DFT results

Be(0001)/Ca4Bi2O(001) interface | r²SCAN+rVV10 | shortest distance across 2.72 Å | interface dipole 2.06 eV
Bi2Te2S(0001) on a KPrO2(0001) substrate | r²SCAN+rVV10 with HSE06 band edges (remark: 4f levels left out) | valence offset (film less substrate) -0.517 eV | conduction offset (film less substrate) -5.31 eV
SnSe(010) (Cmcm) on a Bi2Te2S(0001) substrate | r²SCAN+rVV10 with HSE06 band edges | valence offset (film less substrate) 0.808 eV | conduction offset (film less substrate) 1.06 eV
1L-MoxW1−xSe2 (x = 0.75)/1L-PtSe2 | r²SCAN+rVV10 | binding energy 15.9 meV/Å² | spacing 3.50 Å | interface dipole -0.0470 eV
AlAs(111)B on a trigonal La2O3(0001) substrate, lattice match 2 | r²SCAN+rVV10 with HSE06 band edges | valence offset (film less substrate) 1.85 eV | conduction offset (film less substrate) -1.44 eV
Ia-3 Gd2O3(110) on I-42d ZnSiAs2(110) | r²SCAN+rVV10 | work of separation 1.68 J/m² | shortest distance across 1.66 Å | interface dipole -2.93 eV
In2SrP2 (space group P6_3/mmc, #194) | HSE06 hybrid DFT | least vertical distance from the electrons' band to the next, near its edge, in HSE06, up to 5 eV 0.73 eV
Ru(0001) in contact with β-gallia-type Ga2O3(100) | r²SCAN+rVV10 (remark: this method failed a lab check: a work of adhesion's change between two substrates) | work of separation 1.00 J/m² | work of adhesion (at most twice the metal's surface energy) 1.00 J/m² | contact angle 134 degrees
CeO2(110)/Sr3V2O8(01-12) interface | r²SCAN+rVV10 | work of separation 1.29 J/m² | shortest distance across 2.29 Å | interface dipole -0.235 eV
1L-WSTe/1L-WSeS | r²SCAN+rVV10 with HSE06 band edges (remark: this method failed a lab check: barrier for holes) | hole barrier from the lower sheet into the upper -1.22 eV
cubic La2O3(110) on a TlCl(110) substrate | r²SCAN+rVV10 with HSE06 band edges | valence offset (film less substrate) -0.590 eV | conduction offset (film less substrate) 2.05 eV
BeO(11-20)/SiC(110) (F-43m) interface | r²SCAN+rVV10 | work of separation 1.39 J/m² | shortest distance across 1.70 Å | interface dipole -1.41 eV
F-43m InAs(111)A on Fm-3m PbF2(111), fit 3 | r²SCAN+rVV10 | work of separation 0.688 J/m² | shortest distance across 2.29 Å | interface dipole 0.377 eV
CoSn2(101)/Cu(100) interface | r²SCAN+rVV10 | work of separation 2.38 J/m² | shortest distance across 2.51 Å | contact potential -0.233 eV
P-3m1 Sb2Te(0001) on F-43m InAs(111)A | r²SCAN+rVV10 | shortest distance across 3.00 Å | interface dipole -0.0199 eV
YGe(001)/ScPd3(110) interface, lattice match 2 | r²SCAN+rVV10 | work of separation 3.21 J/m² | shortest distance across 2.42 Å | contact potential -1.33 eV
Pb2ZrTiO6(110) [perovskite (100)] on a Sr2Ta2O7(010) substrate, lattice match 2 | r²SCAN+rVV10 with HSE06 band edges | valence offset (film less substrate) 1.70 eV
YbSi2(11-20)/Sr3SiO5(101) interface | r²SCAN+rVV10 | shortest distance across 1.73 Å | interface dipole 1.62 eV
Sn(110) contact to B4C(010) | r²SCAN+rVV10 with HSE06 band edges (remark: this method failed a lab check: a barrier's change between two metals on one substrate) | electron barrier 1.90 eV | hole barrier 1.88 eV
Ta(111)/La2O2S(0001) interface | r²SCAN+rVV10 (remark: this method failed a lab check: work of separation) | work of separation 2.11 J/m²
Co2FeGa(110)/GdScO3(001) interface | r²SCAN+rVV10 (remark: this method failed a lab check: work of separation) | work of separation 1.74 J/m²
Fm-3m TiN(100) on C2/c SnNb2O6(001) | r²SCAN+rVV10 | shortest distance across 1.99 Å | interface dipole -1.84 eV
LaP(100) on a BaSnO3(100) substrate | r²SCAN+rVV10 with HSE06 band edges | valence offset (film less substrate) 3.33 eV | conduction offset (film less substrate) 0.825 eV
ScAl3(100) contact to Y2SiO5(10-1) | r²SCAN+rVV10 with HSE06 band edges (remark: this method failed a lab check: a barrier's change between two metals on one substrate) | electron barrier 1.24 eV | hole barrier 5.32 eV